Compound & Symmetry & System & Theory & Remark & Result \\
\hline
Si(100)(2×1)-Cl, one Cl atop each dimer atom & - & etch step (*Si)2(*SiCl)GeCl + HCl(g) → (*Si)(*SiCl)GeCl2 + *SiH (HCl breaking the Ge-Si back bond; Ge in place of the reacting Si atom), cell area 1.18 nm² & rev-vdW-DF2//r2SCAN+rVV10 & r2SCAN+rVV10 missed its lab check on barriers; a lower path may exist & intrinsic barrier from the adsorbed state 1.58 eV; saddle-point energy relative to the separated reactants 1.42 eV; reverse activation energy 0.99 eV; maximum energy climb along the reaction path, from any state to a later one 1.58 eV \\
BPSG (Si$_{28}$B$_6$P$_4$O$_{75}$ model, Si:B:P = 14:3:2) & - & one Ar atom, at the limiting constriction of one cell, ringed by 7 Si, 1 B, 3 P and 11 O atoms, centre 2.36 Å from the nearest atom of the unperturbed matrix, nearest contact Ar–O at 2.69 Å & r2SCAN+rVV10 & not checked against measurements; the glass is a bond-switching model & permeation barrier (highest point on the lowest-barrier path through the glass, relative to the free gas) 0.71 eV; diffusion barrier (highest point on the lowest-barrier path through the glass, relative to the lowest-energy site) 0.97 eV; ZPVE contribution to the permeation energy barrier 0.02 eV \\
a 6-atom Ir cluster on bare IrO2(110) & - & unreacted with the surface & RPBE & the same calculation in r2SCAN+rVV10 missed its lab check; may include a change of the surface itself; the thin slab distorts & energy of the heaped or upright form less the flat-lying form 0.00 eV \\
ZnS & F-43m & intrinsic stacking fault on (111), with 2×10²⁰ free electrons per cm³ & HSE06 on r2SCAN geometries & not checked against measurements & fault energy per unit area 7.5 mJ/m² \\
cubic Y$_2$O$_3$ & - & ruthenium interstitial defect, chemical potentials referenced to the elemental phases & HSE06 hybrid DFT & a lower state may be missing; a hybrid suits this metal reservoir poorly; not checked against measurements & formation energy E$_f$ of the defect with charge 0 for a Fermi level at the top of the valence band 4.90 eV; formation energy E$_f$ of the defect with charge -2 for a Fermi level at the top of the valence band 14.59 eV \\
one Cu atom on a free-standing pristine MoS$_2$ monolayer with the trigonal prismatic 1H structure & - & at the highest point of the minimum-energy path through the sheet & r2SCAN+rVV10 & - & absolute out-of-plane displacement from the sheet mid-plane 0.00 Å; net atomic charge of Cu from Bader analysis 0.32 e; m$_{Hirshfeld}$(Cu) 0.12 Bohr magnetons; N↑ − N↓ 1 Bohr magnetons; shortest Cu-Mo distance 2.21 Å; shortest Cu-S distance 2.36 Å \\
amorphous SiO2 with 4.1 OH per nm² & - & reaction OH* + MeSO3H → O3SMe* + H2O (surface group's replacement), 1.45 nm² cell & transition-state theory on ωB97M-V//r2SCAN+rVV10 & not checked against measurements; one patch of a glass that a learned potential made & common logarithm of the barrier-crossing frequency per free site, in s⁻¹, from the gas at 1 Torr and 200 °C 0.7; common logarithm of the barrier-crossing frequency per free site, in s⁻¹, from the gas at 1 Torr and 300 °C 0.4; common logarithm of the barrier-crossing frequency per free site, in s⁻¹, from the gas at 1 Torr and 400 °C 0.1; log10 k$_{ads}$→TS (k in s⁻¹) at 100 °C -0.8; log10 k$_{ads}$→TS (k in s⁻¹) at 200 °C 1.7; log10 k$_{ads}$→TS (k in s⁻¹) at 300 °C 3.3 \\
zinc-blende GaAs & F-43m & substitutional tin impurity at the gallium site next to a hydrogen interstitial defect, charge 0, C3v symmetry, local vibrational mode: the highest of 2, mainly a stretch of Sn-H & r2SCAN meta-GGA & - & H→D isotope shift of the defect's harmonic vibrational frequency -422.1 cm-1; harmonic H/D frequency ratio with the defect's H replaced by D 1.410 \\
one Nb atom on free-standing monolayer 1H-MoS2 with one S vacancy in the upper face & - & - & rev-vdW-DF2 on r2SCAN+rVV10 geometries & not checked against measurements; from below, a trap on the path costs more to leave & ΔE‡ for downward passage through the sheet, relative to the landing site on the upper face 4.18 eV; out-of-plane diffusion barrier across the sheet from the bottom side, from the landing site 1.47 eV \\
the reaction CH2C(CH2)NCHC* → CH2C(CH2)N* + CHC* on Ni-terminated δ-Ni2Si(100) (axes b < a < c) & - & - & harmonic transition-state theory on r2SCAN+rVV10//rev-vdW-DF2 & the same calculation in rev-vdW-DF2 missed its lab check on barriers & log10 of the backward rate constant in site⁻¹ s⁻¹ at 300 °C and unit coverages 1.4 \\
single Ru adatom on chlorinated monoclinic HfO2(-111), with 2.3 terminal Cl and 6.9 bridging Cl per nm² & - & adsorbate–surface reactions permitted & rev-vdW-DF2 & the same calculation in r2SCAN+rVV10 missed its lab check; may include a change of the surface itself; it reacts with the surface, and a lower structure may well be missing & E$_b$ = E$_{slab}$ + E$_{atom}$ − E$_{slab}$+atom 4.13 eV \\
Mg & P6$_3$/mmc & glide on (11-22) with slip vector 1/3[-1-123] & RPBE on r2SCAN geometries & not checked against measurements & unstable stacking energy, atoms relaxed laterally as well as along the fault normal 369 mJ/m² \\
amorphous In-Ga-Zn oxide (In:Ga:Zn = 1:4:1) & - & O atom (bonded to 1 In and 3 Ga; to 1 In and 2 Ga without the defect; 3.81 Å from the defect) at interstitial H (charge -1; as a hydroxyl; nearest metals Ga at 2.4 Å, Zn at 2.5 Å, Zn at 2.5 Å, Ga at 2.8 Å and In at 3.0 Å) & r2SCAN meta-GGA & such values missed their lab check; a learned potential made the glass; it may ionize in a larger cell; metals trap two of the electrons, and in HSE06 such forms are almost never as stable as charge +1 & ¹⁷O QCC (C_Q) 2.79 MHz; EFG asymmetry parameter η 0.68 \\
amorphous HfO$_2$ on amorphous SiO$_2$ & - & interface index 1 & HISS & one small model of the interface; the same calculation in HSE06 missed its lab check & valence band discontinuity, E$_v$ of amorphous HfO$_2$ minus E$_v$ of amorphous SiO$_2$ 0.94 eV; E$_{CBM}$(a-SiO$_2$) − E$_{CBM}$(a-HfO$_2$) 1.25 eV \\
sinoite (Si$_2$ON$_2$) & - & substitutional chlorine impurity at the oxygen site & r2SCAN meta-GGA & this charge state isn't settled & Bader charge on Cl for defect charge state q = -2 -0.79 e \\
Si$_{27}$C$_{18}$O$_{45}$H$_{54}$ supercell representing low-k OSG (SiCOH) with 2 terminal methyls per 3 Si & - & one H2 molecule, at the bottleneck of one simulation cell, within a ring of 11 Si and 11 O, centered 1.8 Å from the nearest atom of the unperturbed glass, shortest contact H···O 2.29 Å & rev-vdW-DF2 on r2SCAN+rVV10 geometries & not checked against measurements; the glass is a bond-switching model; the top is approximate, as no saddle converged & permeation barrier (highest point on the lowest-barrier path through the glass, relative to the free gas) 0.34 eV; diffusion barrier (highest point on the lowest-barrier path through the glass, relative to the lowest-energy site) 0.46 eV \\
amorphous phase of In-Ga-Zn-O with 2:2:1 cation stoichiometry & - & Ga atom (bonded to 4 O; 3.36 Å from the defect) at interstitial H (charge -1; as H on metal; nearest metals Zn at 1.7 Å, Ga at 1.7 Å, Ga at 3.1 Å, Ga at 3.4 Å and Zn at 3.5 Å) & LAK on r2SCAN geometries & such values missed their lab check; a learned potential made the glass; usually not the lowest form at this charge & ⁷¹Ga NMR quadrupolar coupling parameter C_Q 12.6 MHz \\
the aqueous conversion of [La(C2H6O7P2)(H2O)6]⁺ (square antiprismatic, singlet, ligand bound by 2 phosphoryl O, protonated at alcohol O and phosphoryl O ×2) to [La(C2H6O7P2)(H2O)7]⁺ (capped square antiprismatic, singlet, ligand bound by 2 phosphoryl O, protonated at alcohol O and phosphoryl O ×2) & - & balanced by liquid water; ligand, in any protonation state: 1-hydroxyethane-1,1-diphosphonate & LC-ωPBE-D3(BJ)/SMD//B3LYP-D4 with no outer waters & not checked against measurements & standard free energy change ΔG° at 25 °C 8.8 kJ/mol \\
amorphous phase of In-Ga-Zn-O with 1:2:1 cation stoichiometry & - & O atom (bonded to 2 In and 1 Ga; 3.29 Å from the defect) at interstitial H (charge -1; as H on metal; nearest metals Zn at 1.6 Å, Ga at 1.8 Å, In at 3.1 Å, Ga at 3.2 Å and Ga at 3.2 Å) & r2SCAN meta-GGA & not checked against measurements; a learned potential made the glass; usually not the lowest form at this charge; without the cell's charged background, about 0.2 eV higher per unit of positive charge; with the core hole its sign may differ & ΔE$_B$(O 1s, initial state) with respect to the pristine-film O average -0.20 eV; O 1s binding energy shift without final-state effects, relative to the same atom in the absence of the defect 0.13 eV \\
the aqueous cleavage of the Si-O bond of SiF3-OSi(OH)2F (a cluster model of SiO2) by acid hydrolysis with H3O⁺ & - & 3 further explicit waters, etchant at 1 mol/L, associative path & ωB97M-V/SMD//B3LYP-D4 & this method missed its lab check; probably too high, as the hydronium must stay beside the bond & electronic energy of the third intermediate (an adduct) with respect to the isolated reactants -21.1 kJ/mol; electronic energy ΔE of transition state 4 (Si–O bond rupture) referenced to the free reactants -7.8 kJ/mol; product complex (PC) electronic energy relative to infinitely separated reactants -22.9 kJ/mol \\
polar o-HfO$_2$ with 18.8% of the cations replaced by Y and 4.69% of the O sites left vacant as compensation & - & zero stress, single Hf$_{26}$Y$_6$O$_{61}$ SQS, single domain, axis 1 ∥ long axis, axis 3 ∥ P (fluorite reference) & r2SCAN+rVV10 & the polar phase is strongly distorted & frozen-ion piezoelectric constant e33 0.36 C/m2; relaxed-ion minus clamped-ion piezoelectric constant e33 -0.50 C/m2; frozen-ion elastic constant C33 440 GPa \\
β-Si3N4(0001) with 6.0 NH2 and 6.0 NH per nm² & - & band of the rock of CH3 bonded to O (mixed with the bend of NH bonded to two Si; 7 modes per cell) at the reacting site after the step N-H* + Hf(OMe)4 → N-Hf(OMe)3* + MeOH, 1.5 nm² cell & r2SCAN+rVV10 & not checked against measurements; the product may have lower forms & absolute IR intensity A per cell (E-field perpendicular to the surface) 49 km/mol \\
initially clean Mo(110) with 3.6 Cl atoms added per nm² & - & recoil ejection of Cl from the surface, T = 0 K, cell area A = 0.84 nm², E$_{recoil}$ = 4.735 eV, outward and ⊥ surface, outermost Cl bound to 3 substrate Mo atoms, single trajectory & r2SCAN molecular dynamics & - & highest force resisting the escape of Cl from the surface 2.06 eV/Å; Cl rise at F$_{max}$ 0.69 Å; trajectory angle to the surface normal upon detachment of the chlorine 5 degrees; surface-parallel component of the Cl kinetic energy at escape 0.01 eV; slab kinetic energy as the Cl atom clears the surface 0.07 eV; maximum substrate atom displacement at the moment of Cl escape 0.14 Å \\
bare Cu2O(111) & - & ordered monolayer of the carboxylic acid C12H24O2 (R-COOH → RCOO* + H*, R = undecyl, H* on a surface anion), 3.23 molecules per nm², 1 per cell & rev-vdW-DF2 & this kind of calculation missed its lab check; such changes were mostly too negative; a non-stoichiometric surface may be more stable; protons moved, so the layer isn't quite the equation's product; includes a rearrangement of the surface & work function change upon coating (vacuum level shift, no band bending) -1.36 eV \\
low-density amorphous InGaZnO$_4$ (4.75 g/cm³) & - & O atom (bonded to 3 In and 1 Ga; 3.38 Å from the defect) at an O vacancy holding one H (charge +1; as H on metal; the missing O was bonded to 2 In and 1 Zn; nearest metals In at 1.7 Å, In at 2.4 Å, Ga at 3.1 Å, Zn at 3.3 Å and In at 3.6 Å) & r2SCAN meta-GGA & such values missed their lab check; a learned potential made the glass & ¹⁷O QCC (C_Q) 2.57 MHz; EFG asymmetry parameter η 0.33 \\
bare Ru(0001) surface & - & C atom (in C2H6N; bonded to 3 H and N; C-N 1.45 Å) of the adsorbed product of the step Ta(NMe2)5 → Ta(NMe2)4* + NMe2*, coverage = 0.99/nm2 & RPBE ΔSCF on r2SCAN+rVV10 geometries & not checked against measurements; the product may have lower forms & shift in carbon 1s binding energy from that of carbon bonded to 3 H and N in gaseous pentakis(dimethylamino)tantalum, after addition of the adsorbate-free surface's work function -0.03 eV \\
the gas-phase dissociative electron attachment e⁻ + RuF5 → RuF4 + F⁻ & - & - & r2SCAN-D4//ωB97X-D3(BJ) & not checked against measurements & thermodynamic threshold energy at 0 K -0.24 eV \\
surface reaction CH$_3$CH$_2$OH_ads → CH$_3$CH$_2$O_ads + H_ads on Rh(111) with 6.0 × 10¹⁴ cm⁻² of preadsorbed Cl & - & A = 1.01 nm² & harmonic transition-state theory on rev-vdW-DF2 & this method missed its lab check on clean surfaces' barriers; any barrier to entering the layer is left out & log10 of the reactive sticking probability at 300 °C, assuming no blocking by the layer -4.5 \\
amorphous Ga2O3 & - & O atom (neighbours Ga at 1.82 Å (which has 4 O), Ga at 1.90 Å (4 O), Ga at 1.92 Å (5 O); 2.94 Å from the defect) at an O vacancy (charge +1; the missing O was bonded to 3 Ga; nearest metals Ga at 1.7 Å, Ga at 1.7 Å, Ga at 1.8 Å, Ga at 3.7 Å and Ga at 3.7 Å) & HSE06 on r2SCAN geometries & a learned potential made the glass; this form is never the stable one in HSE06 & s-orbital spin population in the atom's PAW sphere 0.008 electrons; p-projected spin density integrated over the atomic PAW sphere 0.067 electrons \\
biaxially strained (−3.0%) clean Si(001)-(2×1) & - & reaction N (adatom) + Si (top layer) → N (top layer) + Si (adatom) (an adatom's exchange into the top layer), surface supercell of 2.22 nm² & r2SCAN+rVV10 & not checked against measurements & activation energy 1.00 eV; reverse activation energy 0.97 eV \\
aqueous cleavage of the Sn-O bond of Sn(OH)3-OSn(OH)2CH3 (a cluster model of a tin-oxo resist) by OH⁻ & - & explicit solvation by 3 extra waters, 1 molar etchant, hydrolytic mechanism & B3LYP-D4/C-PCM & this method missed its lab check; the metal has fewer neighbors than in many solids, so may react far more easily than its film; the metal may hold too few waters; ωB97M-V's barriers on metals are below measured ones; forms with a further bridge, which can be much lower, were left out & Gibbs energy change at 25 °C on going from the structure at the foot of the ωB97M-V barrier to the one at its top 26.4 kJ/mol \\
missing oxygen atom in amorphous In-Ga-Zn oxide with In, Ga and Zn in the atomic ratio 5:1:6 & - & site-averaged value & DD-PBE0 & a learned potential made the glass; not checked against measurements & lowest vacancy hopping barrier for a single hop in the +2 charge state 0.54 eV \\